Relaxed structures from a DFT study of Cu on Zn's site at the Se core of the 30° Shockley partial in ZnSe (F-43m)

They can include metastable forms and reference structures, such as a clean host or a free molecule. Learned potentials proposed many of the starting structures, and made any amorphous part.

The defect in the dipole's cell (CuSe288Zn287, charge +1), relaxed in r2SCAN:
576
Lattice="21.4935 -19.6491 0.9503 20.2659 19.6491 -1.1305 0 0 16.0278" pbc="T T T"
Se 11.005 9.397 -0.529
Zn 27.236 10.256 -0.522
Se 27.238 12.688 -0.484
Se 15.687 6.111 -0.369
Zn 24.951 6.974 -0.409
Se 17.986 9.385 -0.373
Se 24.935 9.413 -0.428
Zn 13.331 10.185 -0.433
Zn 20.299 10.209 -0.372
Se 13.358 12.66 -0.431
Se 20.316 12.663 -0.351
Zn 15.689 13.461 -0.359
Zn 22.631 13.498 -0.384
Zn 22.718 3.685 -0.264
Se 22.659 6.131 -0.346
Zn 17.997 6.927 -0.338
Se 22.676 15.95 -0.314
Zn 18.079 16.758 -0.267
Se 20.432 2.853 -0.241
Se 25.243 -0.424 -0.067
Zn 13.731 0.438 -0.07
Zn 20.599 0.406 -0.087
Zn 27.488 0.464 -0.091
Se 16.158 -3.694 0.134
Zn 18.448 -2.867 0.077
Zn 25.425 -2.882 0.122
Se 27.865 -6.947 0.25
Se 30.205 -3.626 0.234
Se 13.917 -6.969 0.326
Zn 30.187 -6.13 0.327
Zn 11.553 -2.867 0.279
Zn 9.291 -6.159 0.529
Se 9.281 -3.734 0.591
Zn 32.557 -2.916 0.577
Se 37.237 -3.722 0.663
Zn 4.729 -2.852 0.751
Se 39.7 -0.429 0.809
Se 4.845 -0.398 0.882
Se 32.771 -0.419 0.858
Zn 37.419 0.413 0.858
Zn 9.41 0.345 0.984
Zn 2.563 0.432 0.962
Se 37.587 2.861 1.058
Zn 5.138 3.685 1.188
Zn 33.083 3.792 1.203
Se 9.832 2.789 1.339
Se 33.066 6.207 1.269
Zn 30.743 0.667 1.407
Zn 7.518 6.907 1.399
Se 30.754 3.033 1.454
Se 12.166 6.059 1.538
Zn 28.408 7.028 1.459
Se 28.406 9.452 1.469
Zn 26.083 13.503 1.534
Zn 12.206 3.561 1.554
Se 26.128 6.159 1.59
Zn 14.482 6.89 1.619
Se 14.494 9.365 1.578
Se 21.464 9.395 1.629
Zn 16.813 10.183 1.628
Zn 23.77 10.226 1.583
Se 16.841 12.649 1.644
Se 23.774 12.67 1.61
Se 16.964 2.848 1.743
Se 23.894 2.857 1.749
Zn 26.156 3.724 1.665
Se 19.184 6.123 1.671
Zn 21.486 6.946 1.657
Zn 19.163 13.475 1.658
Se 19.217 15.934 1.728
Zn 21.542 16.776 1.703
Zn 19.258 3.671 1.757
Se 14.873 -0.429 1.944
Se 21.777 -0.42 1.932
Se 28.707 -0.408 1.938
Zn 17.148 0.401 1.915
Zn 24.058 0.414 1.918
Se 24.272 -16.765 2.102
Zn 19.646 -15.946 2.133
Se 19.626 -3.684 2.09
Se 26.638 -3.674 2.147
Zn 14.978 -2.873 2.128
Zn 21.926 -2.871 2.082
Se 19.704 -13.496 2.206
Se 26.664 -13.501 2.224
Zn 22.026 -12.672 2.187
Se 22.042 -10.216 2.208
Zn 17.415 -9.393 2.244
Zn 24.364 -9.408 2.226
Se 17.383 -6.95 2.221
Se 24.355 -6.944 2.19
Zn 19.69 -6.134 2.175
Zn 26.675 -6.15 2.237
Zn 28.961 -2.896 2.194
Zn 15.123 -12.645 2.291
Se 29.019 -10.256 2.319
Se 15.103 -10.213 2.325
Zn 12.749 -6.142 2.33
Se 12.702 -3.716 2.279
Zn 31.337 -9.435 2.41
Se 31.353 -6.947 2.353
Zn 10.457 -9.393 2.476
Se 10.444 -6.967 2.519
Zn 33.691 -6.181 2.518
Se 33.738 -3.699 2.583
Zn 8.142 -2.868 2.608
Se 5.833 -3.711 2.738
Zn 36.092 -2.905 2.67
Se 36.241 -0.437 2.849
Zn 40.868 0.419 2.821
Se 8.25 -0.488 2.879
Zn 6.025 0.395 2.915
Zn 33.996 0.46 2.883
Se 1.395 -0.413 2.95
Zn 36.48 3.714 3.075
Se 6.282 2.849 3.196
Se 34.154 2.886 3.185
Zn 31.909 7.021 3.29
Zn 8.68 3.527 3.366
Se 8.677 6.041 3.405
Se 29.587 6.233 3.45
Zn 29.552 3.825 3.474
Zn 10.995 6.884 3.521
Se 11.005 9.372 3.473
Zn 27.235 10.252 3.486
Se 27.233 12.682 3.524
Se 13.428 2.81 3.623
Se 15.686 6.105 3.634
Zn 24.952 6.973 3.599
Se 17.986 9.382 3.634
Se 24.934 9.412 3.58
Zn 13.329 10.179 3.572
Zn 20.299 10.207 3.635
Se 13.356 12.656 3.576
Zn 15.687 13.46 3.647
Zn 22.629 13.495 3.624
Se 27.331 2.889 3.675
Zn 15.731 3.643 3.711
Zn 22.723 3.686 3.747
Se 22.66 6.131 3.663
Zn 17.997 6.923 3.666
Se 20.315 12.661 3.657
Se 22.67 15.946 3.695
Zn 18.079 16.759 3.739
Se 20.438 2.853 3.774
Se 11.417 -0.52 3.901
Se 18.319 -0.421 3.934
Se 25.242 -0.424 3.94
Zn 13.644 0.351 3.923
Zn 20.603 0.406 3.923
Zn 27.487 0.464 3.916
Se 20.78 -16.778 4.126
Zn 23.114 -15.946 4.108
Se 16.153 -3.69 4.139
Se 23.117 -3.683 4.099
Zn 18.446 -2.868 4.085
Zn 25.426 -2.883 4.13
Se 23.175 -13.49 4.187
Zn 18.566 -12.667 4.218
Zn 25.505 -12.68 4.22
Se 18.568 -10.22 4.242
Se 25.529 -10.215 4.235
Zn 20.883 -9.402 4.212
Se 20.861 -6.948 4.182
Zn 16.213 -6.132 4.225
Zn 23.174 -6.142 4.185
Se 30.205 -3.624 4.242
Se 16.247 -13.494 4.282
Zn 13.941 -9.396 4.336
Zn 27.858 -9.418 4.303
Se 13.913 -6.963 4.326
Se 27.864 -6.939 4.256
Zn 30.187 -6.127 4.337
Zn 11.555 -2.872 4.319
Se 11.625 -10.204 4.462
Zn 9.281 -6.153 4.543
Se 9.265 -3.736 4.603
Zn 32.558 -2.916 4.584
Se 37.236 -3.722 4.67
Zn 4.723 -2.862 4.763
Se 39.703 -0.428 4.815
Se 4.821 -0.408 4.898
Se 32.772 -0.419 4.866
Zn 37.422 0.413 4.865
Zn 2.547 0.432 4.967
Se 37.589 2.861 5.065
Zn 5.113 3.689 5.184
Zn 33.083 3.792 5.21
Se 33.065 6.208 5.276
Zn 30.743 0.667 5.414
Se 9.904 2.781 5.432
Zn 7.512 6.92 5.372
Se 30.753 3.032 5.461
Se 12.185 6.096 5.549
Zn 28.407 7.025 5.467
Se 28.404 9.448 5.477
Zn 26.087 13.506 5.541
Zn 12.213 3.624 5.587
Se 26.126 6.157 5.599
Zn 14.504 6.908 5.625
Se 14.5 9.377 5.585
Se 21.464 9.395 5.637
Zn 16.819 10.189 5.634
Zn 23.77 10.228 5.59
Se 23.776 12.673 5.618
Se 16.943 2.85 5.74
Zn 26.156 3.723 5.674
Se 19.179 6.121 5.679
Zn 21.482 6.945 5.665
Se 16.842 12.653 5.651
Zn 19.164 13.476 5.665
Se 19.216 15.935 5.735
Zn 21.539 16.777 5.711
Zn 10.298 0.323 5.81
Se 23.893 2.856 5.761
Zn 19.243 3.669 5.76
Se 14.857 -0.431 5.947
Se 21.779 -0.421 5.942
Se 28.707 -0.408 5.945
Zn 17.134 0.402 5.916
Zn 24.059 0.413 5.926
Se 24.255 -16.766 6.11
Zn 19.648 -15.947 6.139
Se 19.625 -3.684 6.097
Zn 14.983 -2.871 6.141
Zn 21.926 -2.872 6.089
Se 19.705 -13.497 6.213
Se 26.659 -13.498 6.223
Zn 22.028 -12.674 6.195
Se 22.043 -10.217 6.215
Zn 24.365 -9.409 6.234
Se 17.383 -6.952 6.225
Se 24.355 -6.945 6.198
Zn 26.675 -6.151 6.248
Zn 19.689 -6.135 6.181
Se 26.639 -3.675 6.155
Zn 28.961 -2.896 6.202
Zn 15.122 -12.644 6.297
Se 15.102 -10.212 6.329
Se 29.018 -10.249 6.314
Zn 17.415 -9.395 6.25
Zn 12.752 -6.163 6.343
Se 12.713 -3.736 6.295
Zn 31.342 -9.446 6.413
Se 31.356 -6.955 6.359
Zn 10.457 -9.403 6.482
Se 10.445 -6.978 6.522
Zn 33.692 -6.184 6.525
Se 33.738 -3.701 6.59
Zn 8.156 -2.87 6.637
Se 5.842 -3.704 6.747
Zn 36.092 -2.906 6.678
Se 8.21 -0.442 6.849
Zn 40.867 0.418 6.832
Se 36.242 -0.438 6.855
Zn 5.976 0.458 6.901
Zn 33.996 0.459 6.89
Se 1.394 -0.413 6.964
Zn 36.48 3.714 7.081
Se 6.278 2.89 7.192
Se 34.154 2.886 7.192
Zn 31.908 7.02 7.298
Zn 8.667 3.649 7.353
Se 8.665 6.117 7.398
Zn 29.553 3.823 7.481
Se 29.588 6.231 7.457
Zn 11.005 6.889 7.545
Se 11.009 9.376 7.484
Zn 27.233 10.251 7.493
Se 27.234 12.682 7.53
Se 13.439 2.836 7.642
Se 15.684 6.113 7.647
Zn 24.948 6.97 7.606
Se 17.985 9.384 7.642
Se 24.932 9.41 7.587
Zn 13.331 10.179 7.584
Zn 20.298 10.207 7.643
Se 13.357 12.656 7.584
Zn 22.628 13.495 7.63
Se 27.332 2.888 7.682
Zn 15.745 3.655 7.726
Se 22.655 6.129 7.672
Zn 17.996 6.926 7.677
Se 20.314 12.662 7.664
Zn 15.687 13.459 7.656
Se 22.671 15.947 7.701
Zn 18.078 16.757 7.748
Se 20.422 2.853 7.782
Zn 22.711 3.684 7.755
Se 18.312 -0.419 7.936
Se 25.243 -0.425 7.947
Zn 13.708 0.405 7.948
Zn 20.598 0.406 7.928
Zn 27.488 0.463 7.923
Se 11.462 -0.47 7.959
Se 20.777 -16.778 8.135
Zn 23.11 -15.947 8.12
Se 16.157 -3.697 8.145
Se 23.117 -3.684 8.106
Zn 18.447 -2.868 8.092
Zn 25.425 -2.883 8.136
Se 23.177 -13.49 8.195
Zn 18.566 -12.668 8.224
Zn 25.511 -12.686 8.23
Se 18.567 -10.22 8.249
Se 25.531 -10.22 8.243
Zn 20.882 -9.402 8.218
Se 20.86 -6.949 8.188
Zn 16.216 -6.139 8.231
Zn 23.173 -6.142 8.192
Se 30.205 -3.628 8.248
Se 16.246 -13.494 8.288
Zn 13.942 -9.402 8.345
Zn 27.863 -9.432 8.313
Se 13.916 -6.971 8.339
Se 27.865 -6.948 8.264
Zn 30.188 -6.133 8.342
Zn 11.546 -2.882 8.293
Se 11.624 -10.205 8.472
Zn 9.288 -6.17 8.544
Se 9.275 -3.748 8.607
Zn 32.558 -2.918 8.591
Se 37.236 -3.723 8.678
Zn 4.724 -2.857 8.767
Se 39.7 -0.43 8.824
Se 4.836 -0.404 8.902
Se 32.772 -0.42 8.872
Zn 37.419 0.412 8.873
Zn 9.395 0.332 8.993
Zn 2.557 0.43 8.98
Se 37.587 2.861 9.072
Zn 5.12 3.684 9.203
Zn 33.084 3.791 9.217
Se 33.066 6.206 9.283
Zn 30.744 0.666 9.421
Se 9.807 2.776 9.36
Zn 7.516 6.905 9.413
Se 30.754 3.031 9.468
Zn 28.407 7.025 9.474
Se 28.404 9.449 9.484
Zn 26.08 13.498 9.548
Zn 12.174 3.532 9.622
Se 12.157 6.038 9.566
Se 26.126 6.157 9.605
Zn 14.47 6.878 9.64
Se 14.489 9.355 9.595
Se 21.459 9.39 9.645
Zn 16.808 10.177 9.643
Zn 23.765 10.222 9.598
Se 23.77 12.666 9.624
Zn 26.155 3.722 9.679
Se 19.171 6.117 9.69
Zn 21.476 6.941 9.674
Se 16.839 12.644 9.659
Zn 19.16 13.471 9.673
Se 19.215 15.931 9.743
Zn 21.54 16.774 9.718
Se 16.924 2.847 9.762
Se 23.892 2.855 9.764
Zn 19.229 3.666 9.774
Se 21.777 -0.422 9.946
Zn 17.14 0.401 9.926
Zn 24.057 0.412 9.932
Se 14.869 -0.443 9.953
Se 28.708 -0.409 9.951
Se 24.258 -16.768 10.119
Zn 19.645 -15.947 10.147
Se 19.625 -3.685 10.103
Zn 14.976 -2.886 10.14
Zn 21.926 -2.873 10.096
Se 19.703 -13.496 10.22
Se 26.661 -13.503 10.238
Zn 22.026 -12.673 10.201
Se 22.042 -10.217 10.222
Zn 24.364 -9.409 10.239
Se 17.383 -6.952 10.235
Se 24.354 -6.945 10.204
Zn 19.689 -6.135 10.188
Se 26.638 -3.675 10.161
Zn 28.961 -2.897 10.208
Zn 15.123 -12.646 10.305
Se 29.018 -10.258 10.331
Se 15.103 -10.214 10.339
Zn 17.415 -9.395 10.258
Zn 26.675 -6.15 10.251
Zn 12.747 -6.149 10.345
Se 12.699 -3.724 10.293
Zn 31.34 -9.447 10.423
Se 31.354 -6.956 10.366
Zn 10.456 -9.399 10.491
Se 10.443 -6.973 10.535
Zn 33.69 -6.185 10.533
Se 33.737 -3.702 10.597
Zn 8.139 -2.877 10.621
Zn 36.091 -2.907 10.685
Se 5.829 -3.716 10.753
Zn 40.866 0.417 10.837
Se 8.245 -0.497 10.895
Se 36.241 -0.438 10.863
Zn 6.02 0.391 10.93
Zn 33.996 0.459 10.897
Se 1.391 -0.416 10.969
Zn 36.48 3.713 11.089
Se 6.267 2.845 11.21
Se 34.154 2.886 11.199
Zn 31.909 7.019 11.305
Zn 8.66 3.523 11.385
Se 8.669 6.038 11.417
Zn 29.552 3.823 11.487
Se 29.588 6.231 11.463
Se 11.002 9.362 11.488
Zn 27.233 10.25 11.5
Se 27.231 12.68 11.538
Zn 10.995 6.866 11.566
Zn 24.949 6.971 11.613
Se 17.977 9.371 11.649
Se 24.932 9.41 11.594
Zn 13.323 10.171 11.589
Zn 20.291 10.2 11.65
Se 13.355 12.65 11.59
Zn 22.627 13.492 11.638
Se 13.369 2.774 11.681
Se 27.331 2.888 11.687
Zn 15.68 3.621 11.749
Se 15.659 6.087 11.659
Se 22.656 6.129 11.677
Zn 17.975 6.91 11.686
Se 20.312 12.656 11.671
Zn 15.685 13.456 11.662
Se 22.67 15.943 11.71
Se 20.429 2.85 11.783
Zn 22.716 3.684 11.758
Zn 18.078 16.756 11.754
Se 11.408 -0.531 11.907
Se 18.315 -0.422 11.944
Zn 13.642 0.337 11.93
Zn 20.599 0.404 11.936
Zn 27.487 0.463 11.929
Se 25.243 -0.426 11.953
Se 20.776 -16.779 12.142
Zn 23.109 -15.946 12.126
Se 23.117 -3.684 12.113
Zn 18.444 -2.869 12.097
Zn 25.426 -2.884 12.144
Se 23.173 -13.49 12.202
Zn 18.567 -12.668 12.232
Zn 25.504 -12.68 12.234
Se 25.528 -10.215 12.248
Zn 20.883 -9.403 12.226
Se 20.861 -6.949 12.195
Zn 16.213 -6.135 12.24
Zn 23.174 -6.143 12.199
Se 16.153 -3.693 12.153
Se 16.247 -13.494 12.296
Se 18.568 -10.22 12.257
Zn 27.858 -9.419 12.316
Se 13.913 -6.965 12.342
Se 27.864 -6.94 12.269
Zn 30.187 -6.129 12.348
Se 30.205 -3.626 12.255
Zn 11.555 -2.879 12.334
Zn 13.941 -9.397 12.35
Se 11.625 -10.206 12.477
Zn 9.28 -6.158 12.557
Se 9.265 -3.74 12.616
Zn 32.557 -2.917 12.598
Se 37.235 -3.725 12.685
Zn 4.723 -2.862 12.779
Se 39.701 -0.43 12.831
Se 4.822 -0.408 12.917
Se 32.771 -0.419 12.879
Zn 37.421 0.412 12.88
Zn 2.547 0.432 12.983
Se 37.588 2.861 13.08
Zn 5.113 3.69 13.202
Zn 33.083 3.792 13.224
Se 33.065 6.207 13.291
Zn 30.743 0.667 13.428
Se 9.948 2.809 13.408
Zn 7.51 6.921 13.384
Se 30.754 3.032 13.475
Zn 28.408 7.025 13.481
Se 28.404 9.449 13.49
Cu 12.219 3.615 13.626
Se 12.15 6.053 13.584
Se 26.127 6.157 13.611
Se 14.49 9.36 13.601
Zn 16.809 10.179 13.649
Zn 23.77 10.23 13.604
Se 23.78 12.676 13.632
Zn 26.092 13.513 13.555
Zn 26.156 3.722 13.686
Se 19.175 6.118 13.692
Zn 14.459 6.881 13.652
Zn 21.48 6.944 13.678
Se 21.463 9.395 13.65
Se 16.839 12.645 13.665
Zn 19.161 13.472 13.679
Se 19.215 15.932 13.749
Zn 21.539 16.776 13.725
Zn 10.334 0.35 13.824
Se 16.938 2.846 13.754
Se 23.894 2.855 13.769
Zn 19.239 3.666 13.771
Zn 17.131 0.4 13.928
Zn 24.059 0.412 13.938
Se 14.855 -0.437 13.958
Se 21.778 -0.422 13.953
Se 28.707 -0.409 13.958
Se 24.255 -16.766 14.127
Se 19.625 -3.685 14.109
Zn 21.926 -2.873 14.102
Zn 19.647 -15.947 14.155
Se 19.704 -13.496 14.228
Se 26.657 -13.497 14.238
Zn 22.028 -12.673 14.21
Se 22.043 -10.217 14.23
Zn 24.365 -9.409 14.248
Se 17.383 -6.951 14.241
Se 24.355 -6.945 14.212
Zn 19.689 -6.135 14.195
Se 26.638 -3.676 14.169
Zn 14.985 -2.873 14.156
Zn 28.961 -2.896 14.215
Zn 15.122 -12.645 14.311
Se 15.102 -10.212 14.344
Se 29.017 -10.248 14.328
Zn 17.415 -9.394 14.265
Zn 26.675 -6.152 14.261
Se 12.713 -3.735 14.311
Zn 31.341 -9.442 14.422
Se 31.354 -6.952 14.371
Zn 12.752 -6.162 14.359
Zn 10.457 -9.402 14.497
Se 10.445 -6.977 14.537
Zn 33.691 -6.183 14.538
Se 33.737 -3.701 14.603
Zn 8.169 -2.853 14.646
Zn 36.092 -2.906 14.691
Se 5.853 -3.695 14.761
Zn 40.867 0.418 14.846
Se 8.232 -0.417 14.856
Se 36.241 -0.438 14.869
Zn 5.989 0.469 14.91
Zn 33.996 0.46 14.904
Se 1.394 -0.414 14.979
Zn 36.48 3.714 15.095
Se 6.305 2.899 15.199
Se 34.154 2.886 15.206
Zn 8.711 3.666 15.344
Zn 31.909 7.021 15.312
Se 8.667 6.128 15.412
Zn 29.553 3.824 15.495
Se 29.588 6.232 15.471
Zn 11.007 6.916 15.545
Se 13.462 2.849 15.618
Se 27.332 2.889 15.695
Zn 15.757 3.651 15.758
Se 18.314 -0.42 15.947
Se 11.478 -0.449 15.971
Zn 23.113 -15.946 16.137
Se 23.116 -3.683 16.12
Se 20.779 -16.778 16.15
Se 23.177 -13.49 16.21
Zn 18.565 -12.667 16.238
Zn 25.511 -12.685 16.244
Zn 20.882 -9.402 16.232
Se 20.861 -6.948 16.202
Zn 16.216 -6.136 16.246
Zn 23.173 -6.142 16.206
Se 16.246 -13.493 16.302
Se 18.567 -10.219 16.264
Se 25.531 -10.219 16.257
Zn 27.863 -9.431 16.327
Zn 13.942 -9.401 16.359
Se 11.625 -10.204 16.486
